Within an optimally tuned hybrid (PBE-based, with a spin-orbit correction), RuTeSe (P2_13, cubic) is found to have a calculated excess of the least direct gap over the band gap, by the optimally tuned hybrid of 0.26 eV. A (1 2 1) slab of BaAuSn (Imm2, orthorhombic) was studied in r2SCAN+rVV10 (remark: perhaps lowered by a distortion), where its surface energy equals 0.72 J/m2. The (0001) surface of Ba2BiIrO6 (R-3) was studied in r2SCAN, where its surface energy equals 0.60 J/m2. Within r2SCAN+DMFT at 600 K with a fixed double counting, Fe3AlC (R-3m, rhombohedral) (remark: with mostly assumed scattering) is found to have a paramagnet's electronic thermal conductivity at 600 K by DMFT of 12.7 W/(m K).